AgW₃Ta in Cm, No. 8, under uniaxial strain of +1% in the [001] direction by PET-OMAD-S (machine-learned potential) -> energy relative to the unstrained structure 1.431 meV per atom, stress along the uniaxial loading direction (positive for tension) 2.869 GPa
W₂SnHfN₄O₄ in Cm, No. 8 by DFT (PBEsol) -> average distance from the Sn site to its 6 nearest neighbors 2.168 Å
GaIn₃N₃As in P3m1, No. 156 by GFN1-xTB (tight binding) (remark: doubtful: the cell is unstable against strain in DFT) -> B0 70 GPa
LiBr in P6₃/mmc, No. 194, (10-10) biaxial strain, ε∥ = -3%, ε⊥ = 0 by DFT (PBE) -> avg. NN distance rNN 2.682 Å, shortest Li–neighbor distance in the first coordination shell 2.682 Å, longest Li–X distance (X = first-shell neighbor) 2.726 Å